Relaxed structures from a DFT study of these cases:
- triethylaluminium adsorbed on a full inhibitor layer of aniline (bound by aniline → C6H6N* + ½ H2; 5.4 per nm²) on bare Cu(111)
- the reaction AlEt3 → C6H14Al* + H* (by C-H scission; AlEt3 = triethylaluminium) at a full inhibitor layer of aniline (bound by aniline → C6H6N* + ½ H2; 5.4 per nm²) on bare Cu(111)
- the reaction AlEt3 → AlEt2* + Et* (AlEt3 = triethylaluminium) at a full inhibitor layer of aniline (bound by aniline → C6H6N* + ½ H2; 5.4 per nm²) on bare Cu(111)
- the reaction [C6H5N]H* + AlEt3 → [C6H5N]AlEt2* + C2H6 (AlEt3 = triethylaluminium) at a full inhibitor layer of aniline (bound by aniline → C6H6N* + ½ H2; 5.4 per nm²) on bare Cu(111)
- triethylaluminium adsorbed on a full inhibitor layer of aniline (bound by aniline → C6H6N* + ½ H2; 5.4 per nm²), less one molecule per cell, on bare Cu(111)
- the reaction AlEt3 → C6H14Al* + H* (by C-H scission; AlEt3 = triethylaluminium) at a full inhibitor layer of aniline (bound by aniline → C6H6N* + ½ H2; 5.4 per nm²), less one molecule per cell, on bare Cu(111)
- the reaction [C6H6N]* + AlEt3 → Et* + [C6H6N]AlEt2 (AlEt3 = triethylaluminium) at a full inhibitor layer of aniline (bound by aniline → C6H6N* + ½ H2; 5.4 per nm²), less one molecule per cell, on bare Cu(111)
- the reaction AlEt3 → AlEt2* + Et* (AlEt3 = triethylaluminium) at a full inhibitor layer of aniline (bound by aniline → C6H6N* + ½ H2; 5.4 per nm²), less one molecule per cell, on bare Cu(111)

They can include metastable forms and reference structures, such as a clean host or a free molecule. Learned potentials proposed many of the starting structures, and made any amorphous part.

A slab (AlC48Cu108H57N7), relaxed in r2SCAN+rVV10 with the first 54 atoms held:
221
Lattice="13.0813 0 0 -6.5407 11.3288 0 0 0 27.5" pbc="T T F"
Cu 2.907 0 6
Cu 7.267 0 6
Cu 11.628 0 6
Cu 0.727 1.259 6
Cu 5.087 1.259 6
Cu 9.448 1.259 6
Cu -1.454 2.518 6
Cu 2.907 2.518 6
Cu 7.267 2.518 6
Cu 0.727 3.776 6
Cu 5.087 3.776 6
Cu 9.448 3.776 6
Cu -1.454 5.035 6
Cu 2.907 5.035 6
Cu 7.267 5.035 6
Cu -3.634 6.294 6
Cu 0.727 6.294 6
Cu 5.087 6.294 6
Cu -1.454 7.553 6
Cu 2.907 7.553 6
Cu 7.267 7.553 6
Cu -3.634 8.811 6
Cu 0.727 8.811 6
Cu 5.087 8.811 6
Cu -5.814 10.07 6
Cu -1.453 10.07 6
Cu 2.907 10.07 6
Cu 1.454 0 8.055
Cu 5.814 0 8.055
Cu 10.174 0 8.055
Cu -0.727 1.259 8.055
Cu 3.634 1.259 8.055
Cu 7.994 1.259 8.055
Cu 1.454 2.518 8.055
Cu 5.814 2.518 8.055
Cu 10.174 2.518 8.055
Cu -0.727 3.776 8.055
Cu 3.634 3.776 8.055
Cu 7.994 3.776 8.055
Cu -2.907 5.035 8.055
Cu 1.454 5.035 8.055
Cu 5.814 5.035 8.055
Cu -0.727 6.294 8.055
Cu 3.634 6.294 8.055
Cu 7.994 6.294 8.055
Cu -2.907 7.553 8.055
Cu 1.454 7.553 8.055
Cu 5.814 7.553 8.055
Cu -5.087 8.811 8.055
Cu -0.727 8.811 8.055
Cu 3.634 8.811 8.055
Cu -2.907 10.07 8.055
Cu 1.454 10.07 8.055
Cu 5.814 10.07 8.055
Cu 8.715 2.515 10.037
Cu 8.688 0.016 10.074
Cu 6.538 1.22 10.097
Cu 10.887 1.249 10.101
Cu 2.172 1.283 10.142
Cu 4.345 2.504 10.08
Cu 6.497 3.748 10.098
Cu 10.911 3.722 10.116
Cu 2.176 3.783 10.117
Cu 4.317 5.008 10.135
Cu 8.732 5.019 10.095
Cu 0.004 5.05 10.094
Cu -2.223 6.271 10.101
Cu 2.186 6.321 10.134
Cu 6.547 6.285 10.081
Cu 0.027 7.543 10.143
Cu 4.361 7.547 10.082
Cu -2.186 8.783 10.069
Cu 2.175 8.803 10.08
Cu -0.03 10.046 10.123
Cu -4.349 10.055 10.11
Cu 4.394 10.05 10.075
Cu -6.519 11.322 10.098
Cu -2.223 11.301 10.117
Cu -0.022 2.471 10.152
Cu 8.719 7.548 10.152
Cu 6.535 8.751 10.168
Cu 5.097 1.219 12.047
Cu 7.24 4.976 12.033
Cu -1.439 7.479 12.047
Cu 2.927 10.173 11.974
Cu 11.639 0.019 12.089
Cu 9.44 1.27 12.131
Cu 7.279 2.462 12.087
Cu 9.446 3.736 12.117
Cu 0.68 3.75 12.064
Cu -1.481 4.98 12.077
Cu 5.106 6.26 12.053
Cu 3.017 7.658 12.145
Cu -1.527 10.017 12.135
Cu 7.267 10.023 12.072
Cu 2.854 0.066 12.188
Cu 2.962 2.618 12.167
Cu 5.126 3.744 12.222
Cu 2.828 5.161 12.197
Cu 9.434 6.227 12.247
Cu -3.606 8.786 12.162
Cu 0.797 8.793 12.178
Cu 5.141 8.828 12.24
Cu 0.686 11.294 12.22
Cu 0.732 1.238 12.281
Cu 0.682 6.271 12.266
Cu 7.268 7.46 12.291
Cu 11.62 2.452 12.386
H 8.685 2.505 13.038
N 3.998 3.316 13.82
N 3.873 8.581 13.786
N -2.561 9.33 13.806
N 0.615 10.081 13.78
N 1.914 0.749 13.888
H 7.239 4.34 13.917
N 1.853 5.963 13.884
N 8.363 6.825 13.881
H -1.601 6.753 14.012
H 3.378 9.453 13.981
H -0.282 9.645 13.994
H 3.544 4.187 14.089
H 2.277 6.858 14.121
H 7.021 9.78 14.101
H -2.981 10.196 14.141
H 5.264 0.913 14.19
H 2.417 1.585 14.179
H 0.801 3.511 14.214
H -4.316 7.691 14.236
C 11.562 1.844 14.378
H 5.05 6.209 14.379
H 8.451 0.985 14.524
H -0.461 1.641 14.547
H 11.006 0.921 14.555
H -1.651 3.979 14.816
C 7.598 4.713 14.881
C -1.668 7.316 14.948
C 4.407 2.722 15.023
H 9.92 3.097 15.047
C 8.154 5.99 14.986
C 4.297 8.123 15.045
C -2.168 8.624 14.959
C -5.625 10.151 15.036
C 1.179 10.359 15.04
C 1.626 0.026 15.053
C 5.04 1.478 15.1
C 11.008 3.014 15.121
C 1.032 4.04 15.141
C 1.553 5.333 15.086
C 4.872 6.864 15.236
C 8.335 0.255 15.32
H 7.036 2.892 15.845
H 0.511 8.504 15.884
C 7.455 3.88 15.979
H 3.737 9.95 16.027
H -0.949 5.659 16.086
C -1.312 6.677 16.127
H 6.765 8.454 16.12
C 0.977 9.459 16.094
C 4.153 3.394 16.228
H 3.669 4.359 16.193
C 4.124 8.948 16.167
C -2.3 9.245 16.206
C 7.283 9.399 16.185
H -2.703 10.245 16.241
C 2.093 0.475 16.303
C 5.399 0.943 16.33
C 1.821 5.976 16.316
C 8.517 6.42 16.273
H 2.222 6.984 16.307
H 2.65 1.4 16.357
H 0.601 2.332 16.353
C 0.846 3.394 16.359
H -4.135 7.405 16.4
H -0.658 11.309 16.369
C 5.22 6.44 16.51
C 8.648 0.596 16.627
H 5.676 5.47 16.634
H 9.037 1.587 16.827
H 12.564 0.437 17.014
Al -1.538 2.803 17.09
C 7.811 4.325 17.246
C 8.322 5.613 17.38
C -1.429 7.32 17.354
C 4.449 8.508 17.438
C -1.938 8.611 17.381
C -5.31 9.843 17.409
C 1.305 9.804 17.395
H 10.929 0.43 17.547
C 5.147 1.623 17.515
C 4.519 2.861 17.452
C 1.617 5.337 17.525
C -4.65 11.063 17.458
C 1.152 4.024 17.562
C 4.993 7.242 17.622
C 11.878 0.959 17.685
C 1.859 11.047 17.677
H 7.664 3.687 18.109
H -2.49 4.979 18.052
H 1.114 9.094 18.193
H -1.141 6.813 18.266
H -2.057 9.139 18.322
H 4.298 9.176 18.279
H 7.628 9.244 18.3
H 2.282 0.113 18.397
H 4.312 3.427 18.354
H 1.858 5.86 18.444
H 8.59 5.995 18.359
H 5.443 1.19 18.463
H 1.059 3.49 18.5
C -2.146 4.046 18.497
H 5.269 6.891 18.61
H 8.637 0.003 18.695
H 10.011 3.546 18.83
C 12.32 0.777 19.141
H 0.19 1.274 19.352
H 5.914 11.051 19.403
H -0.437 4.981 19.48
C -1.289 4.346 19.731
H 11.585 1.193 19.837
H -0.886 3.443 20.194
H -1.863 4.873 20.501
